Computed values

LiCuO (I4/mmm, tetragonal); r²SCANh; calculated min. direct gap: 2.78 eV; density: 4.27 g/cm^3; energy above the lowest-energy combination of other phases: -3 meV per atom
NbSiS2Br6 (P-1); HSE06; calculated min. direct gap: 2.61 eV